Calculated properties

1. Zr2TiNi in P4/mmm: PET-OMAD-S (machine-learned potential) elastic constant C44 51.24 GPa, Poisson's ratio (Hill average) 0.360, longitudinal speed of sound in a polycrystal 4.745 km/s, transverse speed of sound in a polycrystal 2.222 km/s, elastic Debye temperature 286.2 K
2. Cu1 Ge1 Si1 Zr1 in P4/nmm, No. 129: GGA-PBEsol resistivity at 300 K 21 μΩ cm
3. Hf3 S1 Se2 Te3 in P3m1, No. 156, -3% biaxial strain parallel to (0001): r2SCAN+D3(BJ) density of states within about 0.2 eV of the Fermi level 0.219 states/eV per atom, mean in-plane stress, positive in tension -3.789 GPa
4. Ge1 Hf1 O8 Zr2 in Cmm2, No. 35: HSE06 hybrid DFT calculated smallest direct gap 4.077 eV